Simulation summary

rev-vdW-DF2 gives an ordered monolayer of the thiol C11H25NS (R-SH → RS* + ½ H2, R = 11-aminoundecyl) on bare Co(0001) (4.76 molecules per nm², 1 per cell) (remark: not checked against measurements) a reaction energy per molecule relative to the uncoated surface and gas-phase molecules (negative = favorable) of -2.67 eV, a monolayer formation energy per unit area from the uncoated surface and the gas (negative if favourable) of -12.7 eV/nm² and a bare-surface work function Φ$_{0}$ of 5.22 eV.
r2SCAN+rVV10 gives a surface Ir atom (bonded to 9 Ir, and to Cl and Mo of the adsorbate; 1.1 Å below the adsorbate-free surface's top heavy atom) beside reacted MoCl5 (split into Cl4Mo (on Ir and O) and Cl (on Ir)) on Ir(111)-(2×2) with 0.25 ML of O in fcc sites (surface coverage 0.98 nm⁻²) (remark: other products may be lower) a shortest Ir–Ir bond of 2.71 Å, an Ir-Ir bond length (max) of 2.81 Å, a r(Ir_surf–Cl_ads) of 2.40 Å and a r(Ir_surf–Mo_ads) of 2.94 Å.
r2SCAN+rVV10 gives the ligand transfer F* + SiHCl(CH3)2 → Cl* + SiHF(CH3)2, which hands Cl to a top Sc atom (originally bonded to 5 F) on ScF3(100) at its fivefold site (1.62 nm² cell) (remark: this method missed its lab check on barriers; a lower path may exist) an E(TS) − E(adsorbed state) of 0.65 eV, an energy of the TS referenced to the separated reactants of -0.38 eV and an energy barrier of the back reaction from the adsorbed products of 0.70 eV.
HSE06 (partly with r2SCAN force constants) + T-matrix and Boltzmann transport predicts that an Ir-on-Si substitution in beta-Si$_{3}$N$_{4}$ [P6$_{3}$/m] (BTE-RTA, T = 300 K, q = +1, n$_{def}$ = 1e20 cm⁻³, carrier-phonon scattering not included) (remark: the same calculation in r2SCAN missed its lab check on dopants that give free carriers; the defect's scattering is probably a little low; this method makes the pure crystal's conductivity far too high) has an upper cutoff frequency for 50% of the cumulative phonon thermal conductivity of 6.1 THz and a phonon mean free path (MFP) at which cumulative κ reaches 50% of the total of 33 nm.
harmonic transition-state theory on rev-vdW-DF2 gives SiH$_{4}$* → SiH$_{3}$* + H* on Cl-precovered, Si-terminated TaSi$_{2}$(10$\bar{1}$2) (9.2 Cl/nm²) (slab cell with a surface area of 1.53 nm²) (remark: this method missed its lab check on clean surfaces' barriers; the layer has a lower arrangement that the search missed; the surface itself rearranges; the layer rearranges into a higher form than its reference, and a lower one may exist; may include a further rebuilding of the surface; the layer is metastable) a common logarithm of the reaction probability per surface collision from the gas phase at 300 °C, layer blocking not included of -10.2.
PBEsol on HSE06 geometries predicts that an O vacancy with added N (charge -1; 0.9 Å into the amorphous InGaZn4O7 from the interface; nearest its centre are N at 0.0 Å, Ga at 1.9 Å and Zn at 2.0 Å) in a stack of amorphous HfO$_{2}$ film on amorphous InGaZn$_{4}$O$_{7}$ (remark: atoms' shifts narrowly missed their lab check; one small model of the interface) has a defect-induced Ga 2p core-level binding-energy shift without final-state effects, for an individual atom 1.9 Å from the defect centre of -0.22 eV, a mean defect-induced chemical shift of the zinc 2p binding energy (initial state, 2 atoms at 2.0 Å from the defect centre) of -0.16 eV, a defect-induced Hf 4f core-level binding-energy shift without final-state effects, for an individual atom 2.1 Å from the defect centre of -0.31 eV, a defect-induced O 1s core-level binding-energy shift without final-state effects, for an individual atom 2.8 Å from the defect centre of -0.43 eV, an average initial-state O 1s BE shift due to the defect for the 2 atoms in the lower-valued of 2 groups 3.0 Å from its center of -0.23 eV and a defect-induced O 1s BE shift without final-state effects (one atom 3.0 Å from the defect center, higher signed value of the 2 site types there) of -0.17 eV.
HISS predicts that a vacancy–Ca defect pair (Vac$_{Al}$–Ca$_{Al}$) in AlN (net spin moment: 2 μB for charge -2, 1 μB for charge -3, metastable defect configuration for charge -2) (remark: the pair isn't bound at some charges) has a generalized coordinate change ΔQ, charge states -2/-3 of 1.31 amu^½ Å and a largest atom displacement on changing charge state, -2/-3 of 0.12 Å.
r2SCAN+rVV10 predicts that polar orthorhombic (Pca21) ZrO$_{2}$ with Ho on 6.25% of the cation sites and compensating vacancies on 1.56% of the O sites (unstressed, a single quasi-random Zr$_{30}$Ho$_{2}$O$_{63}$ supercell, uniform P reversal in which polar and spacer layers trade places) (remark: this method missed its lab check; real films switch at far lower fields) has an intrinsic coercive field for forward switching, from the steepest slope of the energy path of 7.4 MV/cm and a theoretical intrinsic coercivity from the steepest slope of the polarization-reversal path, backward of 5.7 MV/cm.
HISS gives nitrogen substituting for oxygen near the interface of amorphous Al$_{2}$O$_{3}$ on amorphous InGa$_{3}$Zn$_{2}$O$_{8}$ (distance to interface 1 = 1.2 Å, in a-Al$_{2}$O$_{3}$, nearest neighbors 2 × Al, 1 × Ga) (remark: one site in one model; includes a wider rearrangement of the stack; not converged with the cell's size; an unsure charge correction; the same calculation in HSE06 missed its lab check) an effective correlation energy U (negative for negative-U behavior), charge state +4 of 0.64 eV and an effective correlation energy U (negative for negative-U behavior), charge state +3 of -0.46 eV.
r2SCAN+rVV10 gives the band of the antisymmetric Si-H stretch of SiH2 bonded to C and Ge (one mode per cell) at the reacting site after the step SiH3CH3(g) → SiH2CH3* + H* (at neighbouring atoms of two dimers in one row (bare Ge and bare Ge)) on (2×1) reconstruction of clean Si(001) (2.4 nm² per periodic cell) (remark: not checked against measurements; the product may have lower forms) an infrared band strength per cell for out-of-plane polarisation of 3.8 km/mol.
HSE06 on r2SCAN geometries gives an O atom (bonded to 4 Zn; 3.61 Å from the defect) at an O vacancy (charge +2; the missing O was bonded to 2 Ga and 1 Zn; nearest metals Ga at 1.4 Å, Zn at 2.2 Å, Ga at 2.5 Å, Zn at 2.7 Å and Zn at 2.8 Å) in amorphous multicomponent oxide with In, Ga and Zn cations in a mole ratio of 2:1:3 (remark: such values missed their lab check; a learned potential made the glass; includes a lasting rearrangement of the glass) a ¹⁷O quadrupole coupling C_Q (eQV_zz/h) of -2.79 MHz.
r2SCAN predicts that SiO$_{2}$(10$\bar{1}$0) surface [P3$_{1}$21] (α-quartz structure, 17.0 Å slab, a corrugated cut whose sides interlock by 1.15 Å, with O outermost on both sides, reconstructed in a cell of 7.31 × 7.31 Å at 96°, on one of the slab's two faces, for the Si atom 1.14 Å below the outermost atom) (remark: the slab may have begun to change phase, so it may depend on the thickness; may depend on the slab's thickness) has a Bader charge of 3.22 e and a nearest Si–O separation of 1.631 Å.
DLPNO-CCSD(T)/CBS//B3LYP-D4 plus ωB97M-V/SMD solvation predicts that F⁻-induced Si–O bond scission in the SiO$_{2}$ model cluster SiF$_{3}$-OSi(OH)$_{3}$ in water (with 2 extra explicit water molecules and 1 M etchant, via an associative route) (remark: this method missed its lab check; the change with temperature is unreliable) has a log10 of the Eyring rate constant per bond (s⁻¹) at 80 °C and 1 M etchant of 3.7.
r2SCAN ΔSCF on r2SCAN+rVV10 geometries predicts that an O atom (bonded to H and C, and to Ga of the surface) of intact adsorbed MeOH on clean In$_{0.5}$Ga$_{0.5}$As(110) slab (surface coverage 0.69 nm⁻²) (remark: not checked against measurements; the alloy is an ordered stand-in) has an O 1s core-level shift (CLS) with respect to O bonded to H and C in gas-phase MeOH of -0.75 eV, an initial-state part of the O 1s shift (relative to O bonded to H and C in gaseous MeOH) of 2.20 eV and a final-state (screening) part of the O 1s shift (relative to O bonded to H and C in gaseous MeOH) of -2.95 eV.
G₀W₀@r2SCAN + r2SCAN relaxation energies predicts that a Si-on-P substitution in InAlP$_{2}$ [P$\bar{4}$m2] (remark: not converged with the cell's size; a charge may not be stable; not checked against measurements) has a trap level E$_{t}$ − E$_{v}$ (+/0) of 0.15 eV.
r2SCAN predicts that the 18 O atoms (those within 4 Å of the defect) at an O vacancy with one H 3.1 Å away (charge -1; as H on metal; the missing O was bonded to 1 Ga and 2 Zn; the metals nearest to the vacant site are Zn at 1.6 Å, Ga at 1.6 Å, Zn at 2.2 Å, Zn at 2.6 Å and In at 3.3 Å) in amorphous multicomponent oxide with In, Ga and Zn cations in a mole ratio of 2:1:1 (remark: not checked against measurements; a learned potential made the glass; the structure isn't a minimum in HSE06; it may ionize in a larger cell; metals trap two of the electrons, and in HSE06 such forms are almost never as stable as charge +1; without the cell's charged background, about 0.2 eV higher per unit of positive charge) has an average initial-state O 1s BE shift vs. the same atoms in the defect-free cell of -0.11 eV.
r2SCAN predicts that the recoil ejection of GaCl from the surface of GaN(0001) with 0.75 ML Cl (three per four top-layer Ga atoms) (outward-normal kick to the whole GaCl group incl. shared ligands, 3 Ga-N, 1 Ga-Cl and 1 Cl-Ga bonds to the surface, Ga 2.12 Å below the highest atom, 1.05 nm² cell, 0 K) has a mean gallium-nitrogen bond length to the surface before the kick of 1.96 Å, a bond length d_Ga–Cl to the substrate before the impulse of 2.67 Å, a bond length d_Cl–Ga to the substrate before the impulse of 2.31 Å, a Ga-Cl bond length within the group before the kick of 2.60 Å, a Q$_{Bader}$(group) before recoil of 1.04 e and a q$_{Bader}$ of the kicked Ga (before the kick) of 1.63 e.
HSE06 on r2SCAN geometries predicts that an In atom (bonded to 5 O; 3.35 Å from the defect) at an O vacancy (charge +2; the missing O was bonded to 1 In and 2 Zn; nearest metals Zn at 2.1 Å, Zn at 2.1 Å, In at 2.5 Å, In at 3.4 Å and Zn at 3.5 Å) in amorphous InZnO_x (In/Zn = 1/1) (remark: such values missed their lab check, which had only other elements; a learned potential made the glass) has a ¹¹⁵In quadrupolar coupling constant C_Q of -133 MHz.
G₀W₀@r2SCAN + r2SCAN relaxation energies predicts that Sb on Al's site in MgAl2O4 spinel [Fd-3m] (remark: the host's gap may be too narrow; not converged with the cell's size; not checked against measurements) has a trap level E$_{t}$ − E$_{v}$ (0/2−) of 7.01 eV.
r2SCAN+rVV10 predicts that O on Te's site in BiSbTe3 [P2/m] (an ordered alloy, on the 2n site with 1 Sb + 2 Bi neighbours at a mean 3.04 Å) has a shortest O–Sb separation, defect charge 0 of 2.05 Å and an O dopant offset from the lattice site at q = 0 of 1.19 Å.
harmonic transition-state theory on optB88-vdW//rev-vdW-DF2 predicts that the formation of HCO* and OH* from HCOOH* on molybdenum (110) precovered with (CH$_{3}$)$_{3}$CN at an areal density of 2.9 × 10¹⁴ cm⁻² (slab cell with a surface area of 1.75 nm²) (remark: the same calculation in rev-vdW-DF2 missed its lab check on clean surfaces' barriers) has a log10 of the forward rate coefficient in s⁻¹ at 200 °C of 10.5, a log10 of the forward rate coefficient in s⁻¹ at 300 °C of 11.0, a log10 of the forward rate coefficient in s⁻¹ at 400 °C of 11.3 and a log10(k$_{rev}$/s⁻¹) at 300 °C, per site at unit coverages of -3.0.
HSE06 ΔSCF on r2SCAN geometries predicts that a Ga–F defect pair (Ga$_{Si}$–F$_{C}$) in 4H-SiC (4H polytype, charge 0, on the Si site with 4 C at 1.89 to 1.90 Å and the C site with 4 Si at 1.89 Å, atom: Ga with 3 C at 1.94 to 1.95 Å and 1 F at 2.07 Å, part of the defect) (remark: such values missed their lab check, which had only other elements) has a Ga 2p core-level shift with respect to Ga_Si in the -1 charge state of 1.29 eV.
r2SCAN+rVV10 gives the 7-cation-layer free-standing (0001) slab of hexagonal wurtzite ZnO (P63mc) ((2×2) surface cell, OH⁻ on the positive face and H⁺ on the negative face, 2 of each added per 36 Å²) (remark: not checked against measurements) an average net cation charge from Bader analysis in cation layer 7, counted from the face with positive bound charge of 1.27 e.
r2SCAN predicts that GaAs (F-43m) with Hg on 3.12% of the Ga sites (6.9×10²⁰ cm⁻³) (periodic array of neutral dopants, at the undoped r2SCAN lattice) (remark: not checked against measurements) has a calculated bandgap shift caused solely by the dopants' lattice strain of -0.053 eV.
RPBE predicts that a Si dangling bond with three Si back-bonds in the near-interface region of Si(001) covered by HfSiO$_{4}$ (0.5 Å into the Si from interface 2, the lower (001) face of Si against HfSiO4, total charge 0, reaction: Si-Cl + H2O → Si-OH + HCl) (remark: one path at one site in one model; not checked against measurements) has an E$_{IS}$ − [E(neutral passivated site) + E(H$_{2}$O, gas)] of 0.20 eV and a ΔE of the final state (reference: passivated site alone at q = 0 and free H$_{2}$O) of 1.38 eV.
r2SCAN+rVV10//rev-vdW-DF2 gives the surface reaction Al(CH$_{3}$CH(CH$_{2}$)CH$_{3}$)Cl$_{2}$(ads) → Al(CH$_{3}$CH(CH$_{2}$)CH$_{3}$)Cl(ads) + Cl(ads) on aluminum-terminated Ni$_{2}$Al$_{3}$(10$\bar{1}$1) (remark: this method puts whole depositions too far uphill) a reaction energy for separately adsorbed reactants and products of 0.11 eV.
r2SCAN predicts that an O atom (bonded to 2 In and 2 Zn; 3.99 Å from the defect) at an O vacancy (charge +2; the missing O was bonded to 1 In, 2 Ga and 1 Zn; nearest metals Zn at 2.2 Å, Ga at 2.3 Å, Ga at 2.3 Å, In at 2.5 Å and Ga at 3.3 Å) in amorphous multicomponent oxide with In, Ga and Zn cations in a mole ratio of 2:3:1 (remark: not checked against measurements; a learned potential made the glass; includes a lasting rearrangement of the glass; without the cell's charged background, about 0.2 eV higher per unit of positive charge; with the core hole its sign may differ) has an initial-state O 1s core-level binding energy shift relative to the O average in the defect-free film of -0.28 eV and an initial-state O 1s core-level binding energy shift relative to the same atom in the defect-free structure of -0.22 eV.
ωB97M-V//ωB97X-D3(BJ) gives the gas-phase dissociation TeCl(OtBu)⁺ → Te(OtBu) + Cl⁺ (remark: not checked against measurements) an energy change on dissociation at 0 K of 7.63 eV.
binary-encounter-Bethe (BEB) theory on G0W0 levels//ωB97X-D3(BJ) gives gaseous Mg(tBu)2 (name: bis(tert-butyl)magnesium) (remark: not checked against measurements) an electron energy at the ionization cross section maximum of 68 eV.
HSE06 predicts that a Si vacancy with added 4 H near the interface of Si3N4 on Si(001) (3.8 Å into the Si from interface 1) (remark: one site in one model; not checked against measurements) has a binding energy against dissociation into 4 free H atoms (positive = bound), with charge +1 conserved of 11.37 eV.
r2SCAN gives an O atom (bonded to 1 In and 2 Ga; 2.92 Å from the defect) at interstitial H (charge -1; as a hydroxyl; nearest metals Ga at 2.4 Å, Ga at 2.6 Å, In at 2.6 Å, Ga at 2.7 Å and In at 3.0 Å) in amorphous InGaO_x (In/Ga = 1/2) (remark: not checked against measurements; a learned potential made the glass; metals trap two of the electrons, and in HSE06 such forms are almost never as stable as charge +1; without the cell's charged background, about 0.2 eV higher per unit of positive charge; with the core hole its sign may differ) an initial-state O 1s core-level binding energy shift relative to the O average in the defect-free film of -0.27 eV and an initial-state O 1s core-level binding energy shift relative to the same atom in the defect-free structure of -0.04 eV.
rev-vdW-DF2 with HSE06 band edges predicts that interstitial Co in trigonal Te [P3121] (with the pure elements as reservoirs) (remark: an unsure finite-size correction; a lower state may be missing; not checked against measurements) has a formation energy for E$_{F}$ in the middle of the band gap of 0.94 eV and a stable charge state q at midgap E$_{F}$ of 0.00 e.